Within r2SCAN, Mo3 N1 O1 (P-3m1) is found to have a net magnetization of 0.00 μB per atom.
Within revTPSS, WMoGa2B2 (Pmmn) is found to have a net magnetization of 0.00 μB per atom.
ZrCu2As2 (Pnma) was studied in r2SCAN+rVV10, where its net magnetization equals 0.00 μB per atom.
magnesium cadmium zinc telluride (MgCd2ZnTe4) (P-4m2) was studied in r2SCAN, where its net magnetization equals 0.00 μB per atom.
titanium lead nitride (Ti2PbN) (P63/mmc) was studied in OFR2, where its net magnetization equals 0.00 μB per atom.
Within r2SCAN, the K-Pd-Ag compound KPd11Ag24 (Cm) is found to have a net magnetization of 0.00 μB per atom.
Within r2SCAN, gold indium oxide (AuInO2) (R-3m) is found to have a net magnetization of 0.00 μB per atom.
Within r2SCAN+rVV10, sodium lithium tin nitride (Na2LiSn3N3) (P31m) is found to have a net magnetization of 0.00 μB per atom.
Ni8Zn6SnGe (C2/m) was studied in r2SCAN, where its net magnetization equals 0.00 μB per atom.
beta-In(IO3)3 was studied in r2SCAN, where its net magnetization equals 0.00 μB per atom.
aluminum tungsten oxide (Al2WO6) (Pbcn) was studied in r2SCAN, where its net magnetization equals 0.00 μB per atom.
Within r2SCAN, Nb12N13 (I-4m2) is found to have a net magnetization of 0.00 μB per atom.